Computed values

orthorhombic ZrAlB$_4$ (No. 51), superlattice with a 2 + 2 repeat | r²SCAN | mean nearest-neighbour (NN) distance of aluminum for a coordination number of 12: 2.456 Å
Cr6AlGa2C3 (C2/m) | GGA-PBEsol | mean nearest-neighbour (NN) distance of aluminum for a coordination number of 12: 2.750 Å | mean nearest-neighbour (NN) distance of gallium for a coordination number of 12: 2.748 Å